| Compound | Case | Functional | Remark | Result |
|---|---|---|---|---|
| near-interface N dangling bond back-bonded to two Al and one Ga for Si3N4 on polar Al0.25Ga0.75N faces | 0.8 Å into the Al0.25Ga0.75N from interface 2, the N face, (000-1), of Al0.25Ga0.75N against Si3N4, total charge 0, reaction: N• + H2 → N-H + H | HISS | one path at one site in one model; the released atom ends up bonded, not free; not checked against measurements | energy of the transition state relative to the neutral dangling bond alone and H2 in the gas 0.43 eV; reaction energy from separated reactants to separated products -0.34 eV |
| two-Si-backed N dangling-bond trap near Si3N4 on polar-face GaN | 1.8 Å into the amorphous Si3N4 from interface 2, the N face, (000-1), of GaN against Si3N4, total charge 0, reaction: among the atoms of N• + H2, a step that breaks N-H and N-H and forms N-H | RPBE | one path at one site in one model; a more direct path may be much lower; more than one step, with one saddle converged; not checked against measurements | energy of the transition state relative to the neutral dangling bond alone and H2 in the gas 0.44 eV |